DFT results

Task: estimate the r2SCAN+rVV10 result for Ba$_{3}$AlAs$_{3}$ (Cmce, #64).
Answer: ⟨V$_{Bader}$⟩(Ba) 29.9 Å3, ⟨V$_{Bader}$⟩(Al) 7.7 Å3 and ⟨V$_{Bader}$⟩(As) 43.2 Å3

Q: What does r2SCAN+U give for Co$_{2}$P$_{2}$O$_{7}$ (P2$_{1}$/c, #14)?
A: The largest magnetic moment from the spin density integrated over an atomic sphere is 2.62 μ_B and the energy difference E$_{non}$-AM − E$_{AM}$ between the most stable non-altermagnetic and altermagnetic orders is -3.0 meV per magnetic atom.

Q: What does r²SCAN give for the 151Eu Mössbauer spectrum of EuCrO3 (Pnma)?
A: The δ$_{IS}$ (Eu, rel. to EuF$_{3}$) is -1.8 mm/s.

Q: What does r²SCAN give for La$_{2}$Pt$_{4}$ZnGa$_{3}$ (P-4m2, #115)?
A: The absorptive part of the interband relative permittivity at 3 eV is 11 and the absorptive part of the interband relative permittivity at 5 eV is 7.8.